First-principles data

Rh4Ni3 (Cm), at 2.5 GPa
functional: DFT (r2SCAN)
first-shell Ni bond distance (max.): 2.684 Å
volumetric change: -1.029 %

Hf2NiSi2 (C2/m), -2.4% biaxial strain in the (001) plane
functional: DFT (r2SCAN)
first-shell Ni bond distance (max.): 2.406 Å
relative change in the (001) interplanar spacing: 2.005 %

NiAgCu2 (P2/m), -1% biaxial strain in the (100) plane
functional: DFT (r2SCAN)
first-shell Ni bond distance (max.): 2.641 Å
relative change in the (100) interplanar spacing: 0.787 %

OsRhPtNi (Pmmm), +3.6% biaxial strain in the (010) plane
functional: DFT (r2SCAN)
first-shell Ni bond distance (max.): 2.767 Å
relative change in the (010) interplanar spacing: -3.433 %